{"compound": "polar orthorhombic (Pca21) Hf₀.₅Zr₀.₅O₂ with Ga on 12.5% of the cation sites and Ta on 12.5% of the cation sites", "system": "zero pressure, one Hf₁₂Zr₁₂Ga₄Ta₄O₆₄ SQS", "method": "r²SCAN+rVV10", "effective number of nearest neighbors of Ta": 6.3, "mean bond length at Ta sites [Å]": 2.031, "effective number of nearest neighbors of O": 3.2, "mean bond length at O sites [Å]": 2.095}
{"compound": "thermal ALD of Ru on Ru(10-15) from Ru(Me-amd)2(CO)2, then Si2H6", "system": "doses: 10 Pa for 2 s then 100 Pa for 10 s, with 5 s purges, Me-amd: N,N'-dimethylacetamidinate", "method": "a mean-field microkinetic model on optB88-vdW//rev-vdW-DF2 (worse than guessing on published processes)", "remark": "this model missed its lab check; every site acts as a step edge in the model; the precursor already loosens a ligand as it lands; the model has no sink for the precursor's carbon, so any that stays limits growth; saturation is unsure, as dense layers rebuild the surface; self-limited growth, with solid Si3N4 favoured; growth that counts as self-limited may still rise with the dose; the cycles swing, perhaps falsely, and their mean is taken", "net Ru atom uptake per ALD cycle at 100 °C [atoms/nm²]": 0.47}
{"compound": "monoclinic HfO2", "space_group": "P21/c", "system": "Mg on Hf's site next to N on O's site, in its lowest form at each charge", "method": "DFT (r2SCAN)", "remark": "the supercell may bias an open shell's anisotropy; not checked against measurements", "dE_f/dε_∥ ((001) biaxial strain, tension positive, charge state +2, E_F = E_VBM) [meV/%]": -110, "rate of change of formation energy with axial tensile strain, stress applied along [100] only, charge +2, electron chemical potential at the valence band maximum [meV/%]": -15}
{"compound": "gaseous Ge(allyl)Me3⁺", "system": "doublet, cation of: (allyl)trimethylgermane", "method": "ωB97X-D3(BJ)", "zero-point vibrational energy (ZPVE) [eV]": 4.911}
{"compound": "In-Ga-Zn oxide (amorphous, 1:1:2 metal atomic ratio)", "system": "O atom (neighbours Ga at 1.84 Å (which has 4 O), Zn at 1.91 Å (4 O), In at 2.12 Å (5 O)), pristine, quenched model 3, 1 eV broadening, energies calibrated against the measured ZnO peak", "method": "r²SCAN with a full core hole", "remark": "not checked against measurements; a learned potential made the glass", "O K-edge XAS peak cross-section (1st of 2 peaks) [Mb]": 0.83, "maximum cross-section σ_max of O K-edge absorption peak 2 of 2 [Mb]": 1.10}
{"compound": "substitutional F at the O site in amorphous InGaZnO₄", "system": "O site with Ga–O = 1.86 Å, Zn–O = 1.97 Å and In–O = 2.21 Å before defect formation", "method": "DFT (r2SCAN)", "remark": "a learned potential made the glass; not checked against measurements; one site in one model; in a larger cell the conduction band may take its electrons; includes a lasting rearrangement of the glass", "(1+/1-) transition level below the conduction band [eV]": -0.92}
{"compound": "anatase TiO2", "space_group": "I41/amd", "system": "interstitial Ar", "method": "hybrid DFT (HSE06)", "minimum Ar–O interatomic distance in charge state 0 [Å]": 2.37}
{"compound": "bare W(110)", "system": "Mo(CO)6 adsorbed, 1.13 nm² cell", "method": "transition-state theory on r²SCAN+rVV10", "remark": "the adsorbed molecule has a nearly broken bond", "Arrhenius activation energy for molecular desorption (250 °C) [eV]": 5.56, "log10(ν_des / s⁻¹) for desorption of the intact molecule at 250 °C": 19.9, "log10[k_des,mol (s⁻¹)] at 150 °C": -46.4, "log10[k_des,mol (s⁻¹)] at 250 °C": -33.7, "log10[k_des,mol (s⁻¹)] at 350 °C": -25.1, "log10[k_des,mol (s⁻¹)] at 450 °C": -18.9}
{"compound": "gas-phase BiCl₃ fragmenting into BiCl₂ and atomic chlorine", "method": "PBE0-D3(BJ)//ωB97X-D3(BJ)", "remark": "not checked against measurements", "0 K bond dissociation energy [eV]": 3.09}
{"compound": "clean Si(001)-(2×1) with one P atom in the nearest equivalent top-layer site not bonded to the reaction site", "system": "reaction PH3(g) → PH2* + H* (dissociative adsorption) at the two atoms of one dimer (bare Si and bare Si), cell cross-section 2.36 nm² parallel to the surface", "method": "transition-state theory on rev-vdW-DF2//r²SCAN+rVV10", "remark": "r2SCAN+rVV10 missed its lab check on barriers", "log10(rate/s⁻¹) per free site from the gas at 1 Torr, 600 °C": 4.5, "log10(rate/s⁻¹) per free site from the gas at 1 Torr, 800 °C": 4.2, "log10(rate/s⁻¹) per free site from the gas at 1 Torr, 1000 °C": 4.0}
{"compound": "4H-SiC(0001), with one OH on each top Si atom", "system": "reaction O-H* + Hf(NMe2)4 → O-Hf(NMe2)3* + HNMe2 (first ligand exchange), 0.98 nm² cell", "method": "HSE06-D3(BJ)//r²SCAN+rVV10", "remark": "r2SCAN+rVV10 missed its lab check on barriers; a barrierless path may exist; a lower path may exist; on the hexagonally stacked one of this polytype's two terraces", "energy barrier measured from the adsorbed state [eV]": 0.20, "E_TS − E(separated reactants) [eV]": -0.65}
{"compound": "single gas-phase pair of neutral Mo and Xe atoms", "system": "lowest electronic state found, classical scattering, repulsive part of the potential, vs. center-of-mass energy", "method": "scalar-relativistic PBE0", "remark": "not checked against measurements", "MTCS at 100 eV [Å²]": 5.77, "MTCS at 300 eV [Å²]": 3.61, "MTCS at 1000 eV [Å²]": 1.95, "MTCS at 3000 eV [Å²]": 1.05}
{"compound": "Hf₀.₅Zr₀.₅O₂ (polar orthorhombic Pca2₁) doped with Gd on 6.25% of the cation sublattice and charge-balanced by vacancies on 1.56% of O sites", "system": "ε = -3% (biaxial), (111) film, Hf₁₅Zr₁₅Gd₂O₆₃ SQS supercell, uniform P reversal, oxygen moving across the cation planes via a Pbcm structure", "method": "DFT (PBEsol)", "remark": "the same calculation in r2SCAN+rVV10 missed its lab check; real films switch at far lower fields", "intrinsic coercive field from the maximum slope of the switching path, forward [MV/cm]": 13.3, "backward intrinsic coercive field (maximum-slope estimate from the switching path) [MV/cm]": 13.8}
{"compound": "cluster of 3 Ti atoms on the bare TiC(100) surface", "system": "most stable flat-lying geometry", "method": "r²SCAN+rVV10", "smallest Ti-Ti separation within the cluster [Å]": 2.65, "shortest distance to a surface C atom [Å]": 2.03, "cluster charge by Bader (QTAIM) partitioning [e]": 2.54, "total Hirshfeld spin moment of the cluster [μ_B]": 0.0, "cluster–substrate binding energy excluding the relaxation of the detached cluster (positive = bound) [eV]": 8.94}
{"compound": "Ga-N bond breaking by acid hydrolysis (H₃O⁺, aqueous) in the Ga(OH)₂(H₂O)-NH₂ cluster model of GaN", "system": "hydrolysis in 1 M etchant with 3 extra explicit solvent waters", "method": "ωB97M-V/SMD//B3LYP-D4", "remark": "this method missed its lab check; the change with temperature is unreliable; the metal has fewer neighbors than in many solids, so may react far more easily than its film; the metal may hold too few waters; ωB97M-V's barriers on metals are below measured ones", "maximum Gibbs energy rise from the reactants or any minimum to a later transition state at 80 °C [kJ mol⁻¹]": 51.7, "log₁₀(k_TST/s⁻¹) per bond (80 °C, [etchant] = 1 M)": 5.2, "maximum Gibbs energy rise from the reactants or any minimum to a later transition state at 160 °C [kJ mol⁻¹]": 68.0, "log₁₀(k_TST/s⁻¹) per bond (160 °C, [etchant] = 1 M)": 4.7}
{"compound": "the gas-phase reaction CH3C(O)NCH2 → CH3CO + CH2N", "method": "PBE0-D3(BJ)", "remark": "not checked against measurements", "ΔH_r(T = 298 K) [kJ mol⁻¹]": 304.3, "ΔS_rxn (298 K, 1 bar) [J/(mol K)]": 172}
{"compound": "ruthenium monoaluminide (RuAl)", "space_group": "Pm3̄m", "system": "free-standing (100) nanofilm (thickness 1.04 nm), 7-atomic-layer slab, Al termination on both surfaces, ordered H overlayer adsorbed on the upper one at a coverage of 5.6 atoms/nm², 300 K, current ∥ [011]", "method": "DFT (r2SCAN)", "remark": "not checked against measurements", "ballistic conductance per unit width for a Fermi level shift of -0.2 eV [G₀/nm]": 12.4, "ballistic conductance per unit width for a Fermi level shift of -0.1 eV [G₀/nm]": 12.0, "ballistic conductance per unit width for a Fermi level shift of +0.1 eV [G₀/nm]": 9.31, "ballistic conductance per unit width for a Fermi level shift of +0.2 eV [G₀/nm]": 8.31}
{"compound": "initially bare NiAl(110), after adsorbing 26.0 O per nm²", "system": "0.92 nm² cell", "method": "r²SCAN+rVV10", "remark": "a rebuilt layer, which a real surface needn't reach", "mean net Bader charge on added O coordinated to 3 Al and lying more than 0.6 Å below at least one of them [e]": -1.72, "avg. O-Al bond length (added O bonded to 3 Al, ≥1 of them over 0.6 Å above it) [Å]": 1.807}
{"compound": "tantalum metal (Ta)", "space_group": "Im3̄m", "system": "under uniaxial strain perpendicular to (110), in-plane lattice parameters fixed", "method": "RPBE", "remark": "not checked against measurements; in r2SCAN an instability sets in before the peak", "ideal strength under uniaxial strain (first maximum of the true stress) [GPa]": 32.6, "engineering tensile strain at peak stress [%]": 33}
{"compound": "Si₄₂C₁₀O₆₄ model of amorphous silicon oxycarbide containing 9 at.% carbon and no hydrogen", "system": "one Kr atom", "method": "PBE0-D3(BJ) on r²SCAN+rVV10 geometries", "remark": "not checked against measurements; the glass is a bond-switching model", "median permeation barrier over 5 cells (highest point on the lowest-barrier path through the glass, relative to the free gas) [eV]": 1.30, "median E_a for diffusion (highest transition state on the easiest route through the glass vs. the most stable site, n = 5 cells) [eV]": 1.65}
{"compound": "amorphous Ga-Zn mixed oxide with a molar Ga-to-Zn ratio of 2:1", "system": "metal with the most spin at interstitial H (charge 0; with a neutral H atom or a hole on O)", "method": "LAK on r²SCAN geometries", "remark": "a learned potential made the glass; the isotropic part lacks core polarization; such forms are almost never the stable ones; some sites aren't minima in HSE06", "isotropic ⁶⁷Zn hyperfine coupling (mean over 4 sites where that is Zn) [MHz]": -60.0, "isotropic ⁶⁷Zn hyperfine coupling (lowest of 4 sites where that is Zn) [MHz]": -87.0, "isotropic ⁶⁷Zn hyperfine coupling (highest of 4 sites where that is Zn) [MHz]": -46.0, "scatter (1σ) of the isotropic ⁶⁷Zn hyperfine coupling (over 4 sites where that is Zn) [MHz]": 19}
{"compound": "aqueous cleavage of the Si-O bond of Si(OSi(OH)3)(OH)2-OSi(OH)3 (a cluster model of SiO2) by HF with H3O⁺", "system": "1 M pre-complexed etchant, +3 explicit H2O, associative route", "method": "LC-ωPBE-D3(BJ)/SMD//B3LYP-D4", "remark": "this method missed its lab check; in ωB97M-V/SMD it lies below a neighboring minimum, so is no barrier from that side", "Gibbs energy ΔG of transition state 2 (transfer of hydrogen) relative to the infinitely separated reactants at 25 °C [kJ mol⁻¹]": 41.4, "G(TS3, H transfer) − G(isolated reactants) at 25 °C [kJ mol⁻¹]": 39.3}
{"compound": "Mo atom dissolved interstitially in amorphous SiBCN with 8% H content", "system": "E_F at midgap", "method": "PBEsol on r²SCAN geometries", "remark": "not checked against measurements; the glass is a bond-switching model; no lower charge was tried; the guest binds to a flaw of the glass in some cells; this method may prefer other sites", "stable charge state q [e]": 0.00}
{"compound": "the reaction SiCl2CH2CHCH2* → SiClCH2CHCH2* + Cl* on Si-terminated PtSi(011) (axes b < a < c)", "method": "optB88-vdW//rev-vdW-DF2", "remark": "the same calculation in rev-vdW-DF2 missed its lab check", "activation energy (E_a) relative to the adsorbed reactant state [eV]": 0.11}
{"compound": "isolated Mn atom on substrate-free 1H-WS₂ single layer with two side-by-side through-thickness S divacancies", "method": "rev-vdW-DF2 on r²SCAN+rVV10 geometries", "remark": "the same calculation in r2SCAN+rVV10 missed its lab check", "E_ads at the most favorable site, referenced to the isolated atom, positive for binding [eV]": 3.21, "saddle-point energy for permeation relative to the free atom [eV]": -1.13, "energy relative to an adatom on the pristine sheet at its deepest site [eV]": -2.77, "energy difference between the penetration transition state and an adatom on the pristine sheet, positive if the transition state is higher [eV]": -0.69}
{"compound": "In-Ga-Zn oxide (amorphous, 2:1:3 metal atomic ratio)", "system": "metal atom (of those within 4 Å) whose 1s level changes most at an O vacancy (charge +2)", "method": "r²SCAN ΔSCF", "remark": "not checked against measurements; a learned potential made the glass", "1σ scatter in ΔE_B(In 3d) over 4 sites where the atom is In [eV]": 0.28}
{"compound": "one iridium atom adsorbed on the bare (0001) face of β-phase Si₃N₄", "system": "before reaction with the surface", "method": "HSE06+D3(BJ)//r²SCAN+rVV10", "remark": "the same calculation in r2SCAN+rVV10 missed its lab check; the surface is metastable, as it has a lower form", "single-atom adsorption strength relative to the gas-phase atom (higher = more strongly bound) [eV]": 5.78}
{"compound": "intermediate in the aqueous oxidation of the Si-Si bond of SiH(SiH3)(OH)-SiH3 (a cluster model of silicon) by peracetic acid", "system": "3 further explicit waters, etchant at 1 mol/L, multistep oxidation; at this point: adduct", "method": "ωB97M-V/SMD//B3LYP-D4", "Si(central)–Si(leaving) Wiberg index": 0.90, "central Si atomic charge (IAO) [e]": 0.79, "leaving Si atom charge (IAO) [e]": 0.32}
{"compound": "polar orthorhombic ZrO₂ (space group Pca2₁)", "system": "fully relaxed cell", "method": "DFT (LDA)", "a-axis length [Å]": 5.213, "unit-cell edge b [Å]": 5.016, "lattice constant c [Å]": 5.031}
{"compound": "gaseous GaMe2(dmae)", "system": "dmae: 2-dimethylaminoethoxo", "method": "PBE0-D3(BJ)", "dipole moment [D]": 4.63, "highest occupied molecular orbital (HOMO) energy [eV]": -6.31, "calculated E_LUMO − E_HOMO [eV]": 5.91, "zero-point vibrational energy (ZPVE) [kJ mol⁻¹]": 569.9, "S°_298 [J/(mol K)]": 467, "calculated harmonic wavenumber of the strongest IR absorption band [1/cm]": 1159}
{"compound": "CHCCHC(a) → CCHC(a) + CH(a) on the nickel (111) surface", "method": "r²SCAN+rVV10//rev-vdW-DF2", "remark": "not checked against measurements", "ΔE_rxn (species adsorbed separately) [eV]": 0.58}
{"compound": "HfO₂ (polar orthorhombic Pca2₁) doped with Bi on 6.25% of the cation sublattice and charge-balanced by vacancies on 1.56% of O sites", "system": "zero pressure, one Hf₃₀Bi₂O₆₃ SQS", "method": "hybrid DFT (HSE06)", "remark": "not checked against measurements", "Hill bulk modulus, B_H [GPa]": 199, "polycrystalline shear modulus in the Hill approximation [GPa]": 106}